Simulation summary

crystal & space group & case & method & remark & result \\
\hline
Cu$_{2}$In$_{4}$SbPTe$_{4}$ & C222, #21 & - & DFT (LDA) & - & energy of formation -0.20 eV/atom \\
InSnSb & P6$_{3}$mc, #186 & +2.4% strain along the [0001] axis, no transverse cell relaxation & DFT-r2SCAN & - & lowest optical phonon at the zone centre (negative if imaginary) 42.14 cm⁻¹ \\
ordered In$_{1.5}$Ga$_{0.5}$BAs$_{3}$ & P3m1, #156 & - & PET-OMat-S+D3(BJ) (machine-learned potential) & - & lowest optical phonon at the zone centre (negative if imaginary) 23.36 cm⁻¹ \\
Ba$_{2}$SrCaAg & P4/mmm, #123 & - & vdW-DF-cx & - & calculated band gap 0.00 eV \\
Ba4Ag & Pm-3m & - & SevenNet-0 (machine-learned potential) & - & volume 55.7 Å³/atom \\
Heusler TiCo$_{2}$Ga & - & - & SevenNet-l3i5 (machine-learned potential) & without LO-TO splitting & top optical phonon 198 cm-1 \\
Cd3Mg5S6Se2 & P3m1 & - & MACE-MPA-0 (machine-learned potential) & - & energy of formation -1.09 eV/atom \\
FeAuNi & I4mm, #107 & - & r²SCAN+SOC & - & density of states within about 0.2 eV of the Fermi level 0.812 states/eV per atom; largest spin moment on one atom 3.130 μB; largest orbital moment on one atom, in size 0.057 μB \\
AsS$_{2}$ & C2/m, #12 & - & AFQMC & - & cohesive energy 3.070 eV/atom \\
Hf$_{2}$TiTe$_{6}$ & C2/m, #12 & - & r²SCAN+rVV10 & - & energy of formation -0.92 eV/atom \\
LiPbNO & R3m, #160 & - & SevenNet-l3i5 (machine-learned potential) & - & bulk modulus 62 GPa \\
scheelite-type zirconium orthogermanate & - & (001) in-plane biaxial strain of +1.5% & HSE06+BSE & - & refractive index at 589 nm with excitons 2.206 \\
Mg$_{3}$SSe$_{2}$ & Immm, #71 & (001) in-plane biaxial strain of +1% & DFT-r2SCAN & - & lattice constant a 3.835 Å; lattice constant b 5.434 Å; lattice constant c 11.35 Å; density 3.692 g/cm³; mean distance to the nearest neighbour 2.663 Å; shortest distance from Se to its first shell of neighbours 2.698 Å \\
A15 Mo$_{3}$Al & Pm-3n, #223 & - & DFT-r2SCAN & - & highest zone-centre vibration of the computed cell 352.7 cm⁻¹; Poisson's ratio (Hill average) 0.270; longitudinal speed of sound in a polycrystal 6.891 km/s; transverse speed of sound in a polycrystal 3.866 km/s; elastic Debye temperature 517.4 K \\
RuCu$_{3}$Ni$_{2}$ & P3m1, #156 & - & DFT-r2SCAN & without LO-TO splitting & top optical phonon 285 cm-1 \\
InAl$_{2}$As$_{3}$ & Imm2, #44 & - & DFT-PBEsol & - & lowest optical phonon at the zone centre (negative if imaginary) 64.90 cm⁻¹; mean lattice thermal conductivity at 300 K 19.61 W/(m K); mean lattice thermal conductivity at 300 K with a single isotope of each element 19.64 W/(m K) \\